DFT results

Q: What does DFT-r2SCAN give for orthorhombic WTe<sub>2</sub>?
A: The density of states within about 0.4 eV of the Fermi energy is 0.224 states/eV per atom.

Task: estimate the PBE+D3(BJ) result for a neutral H interstitial in MgGaN [P4/nmm] (24-atom cell) (remark: doubtful).
Answer: density of states within about 0.4 eV of the Fermi energy 0.096 states/eV per atom

Q: What does DFT-r2SCAN give for hexagonal Ir<sub>3</sub>LaB<sub>2</sub> [P6/mmm, hexagonal]?
A: The density of states within about 0.4 eV of the Fermi energy is 0.352 states/eV per atom.

Q: What does DFT (LDA) give for Ti3VAl2C2 [P3m1]?
A: The density of states within about 0.4 eV of the Fermi energy is 0.469 states/eV per atom.